First-principles data

r2SCAN+U gives Co$_{3}$SrO$_{6}$ [C2, #5] an E$_{form}$ of -1.62 eV per atom.
rev-vdW-DF2 gives Bi$_{4}$Pt$_{3}$Te$_{2}$ [P31m, #157] an E$_{form}$ of -0.27 eV per atom.
r2SCAN+U predicts that Mn$_{2}$Li$_{3}$O$_{5}$ [C2/m, #12] has an E$_{form}$ of -2.16 eV per atom.
r2SCAN predicts that MnVO$_{5}$P [C2/c, #15] has an E$_{form}$ of -2.43 eV per atom.
r2SCAN+U predicts that MnNi$_{4}$O$_{5}$ [I4/mmm, #139] has an E$_{form}$ of -1.36 eV per atom.
PBEsol gives B3 MgTe an E$_{form}$ of -0.82 eV per atom. In the lab, MgTe (phase not stated) shows a formation enthalpy of -50 kcal/mol (298 K).
r2SCAN+rVV10 gives Dion–Jacobson Ta$_{2}$LaCsO$_{7}$ an E$_{form}$ of -3.27 eV per atom.
r2SCAN predicts that Zn$_{2}$CoMn$_{2}$ [I4/mmm, #139] has an E$_{form}$ of -0.16 eV per atom.
r2SCAN predicts that Pt$_{2}$IrCo$_{2}$ [P4$_{1}$2$_{1}$2, #92] has an E$_{form}$ of -0.02 eV per atom.
r2SCAN predicts that SiBPO6 [P212121] has an E$_{form}$ of -2.62 eV per atom.
r2SCAN gives SrBaSi$_{2}$O$_{6}$ [C2/c, #15] an E$_{form}$ of -3.16 eV per atom.
PBE gives AlCsI$_{4}$ [P6$_{2}$22, #180] an E$_{form}$ of -1.04 eV per atom.